Simulation summary

ferroelectric orthorhombic (Pca2_1) ZrO$_{2}$ with 4.69% uncompensated oxygen vacancies (per O site), free of stress, Zr$_{32}$O$_{61}$ per cell, coherent 180° polarization switching through the tetragonal (t) phase by DFT (LDA) (remark: the same calculation in r2SCAN+rVV10 missed its lab check; real films switch at far lower fields) -> E$_{c}$ (intrinsic, max. path slope, forward) 11.8 MV/cm, intrinsic switching field from the maximum slope of the energy path, backward 11.9 MV/cm
polar orthorhombic (Pca21) ZrO$_{2}$ with Sc on 6.25% of the cation sites and compensating vacancies on 1.56% of the O sites, ε = -3% (biaxial), (001) film, Zr$_{30}$Sc$_{2}$O$_{63}$ SQS supercell, uniform P reversal, spacer and polar layers trading places by DFT-r2SCAN (remark: the same calculation in r2SCAN+rVV10 missed its lab check; real films switch at far lower fields) -> E$_{c}$ (intrinsic, max. path slope, forward) 9.2 MV/cm, intrinsic switching field from the maximum slope of the energy path, backward 7.3 MV/cm